Computed values

Crystal  Space group  System  Functional  Remark  Minimum Ir–Ir distance at maximum stress among atoms that are neighbors in the unstrained crystal [Å]  Longest Ir–Ir bond length at peak stress (bonds as defined in the unstrained crystal) [Å]
cubic iridium  #225  tensile axis [111], superimposed isotropic tension held at 2 GPa, remaining stresses relaxed, with the hydrostatically expanded crystal as the stress and strain reference  r2SCAN  past the first instability in r2SCAN  2.65  3.03